{"formula": "monoclinic LaLuY₂N₃F₃", "sg": "Pm", "xc": "PET-MAD-S 1.6 (machine-learned potential)", "remark": "doubtful: the cell and its end members may not have kept one structure", "ΔE_mix vs. Pm La₂Y₂N₃F₃ and Pm Lu₂Y₂N₃F₃ [meV/atom]": 8.010}